First-principles data

r2SCAN+D3(BJ)+SOC gives WTaS2Se2 (P-6m2) an average DOS within approximately ±0.2 eV of the Fermi level of 0.363 states/eV per atom.

PBEsol predicts that Sr2IrRuFe2Si4 (#21) has an average DOS within approximately ±0.2 eV of the Fermi level of 0.651 states/eV per atom, an electron spin polarization in an energy window around E_F of -7.94 %, a Hill shear modulus of 68.83 GPa, a Hill-averaged Young's modulus of 166.5 GPa, a Poisson's ratio (Voigt–Reuss–Hill average) of 0.209 and an isotropic aggregate V_P of 5.250 km/s.

LDA predicts that Ni2Cd3 (P-3m1) (on the lattice of Pd2Cd3) has an average DOS within approximately ±0.2 eV of the Fermi level of 0.615 states/eV per atom.

AM05 predicts that Pt3Al (Fm-3m) has an average DOS within approximately ±0.2 eV of the Fermi level of 0.582 states/eV per atom and a Fermi velocity averaged over the Fermi surface of 4.228 10⁵ m/s.

PBEsol gives CaF2-type PtGa2 (ε = +2% along [001], all other strain components zero) an average DOS within approximately ±0.2 eV of the Fermi level of 0.394 states/eV per atom, a Fermi velocity averaged over the Fermi surface of 10.21 10⁵ m/s, a Drude ħω_p (rms average over x, y and z) of 8.172 eV, an unscreened plasma energy in the basal plane of 8.072 eV, an intraband plasma frequency ω_p (E ∥ c) of 8.369 eV and a directionally averaged resistivity–mean free path product of 8.148 10⁻¹⁶ Ω m².

LDA predicts that B19 TiPd (Pmma) has an average DOS within approximately ±0.2 eV of the Fermi level of 1.197 states/eV per atom and a Fermi velocity averaged over the Fermi surface of 2.957 10⁵ m/s.

PBEsol predicts that TiIrCo2 (#123) (in the unit cell of TiIrPt2) has an average DOS within approximately ±0.2 eV of the Fermi level of 1.247 states/eV per atom, a Fermi velocity averaged over the Fermi surface of 2.410 10⁵ m/s, an electron spin polarization in an energy window around E_F of -70.75 % and a largest local spin magnetic moment μ_spin of 1.420 μB.

r2SCAN predicts that HfCuSi2 (#129) (-1.2% equibiaxial strain in (001)) has an average DOS within approximately ±0.2 eV of the Fermi level of 0.350 states/eV per atom, a strain energy E_s of 3.340 meV/atom and a mean in-plane stress (negative in compression) of -3.184 GPa.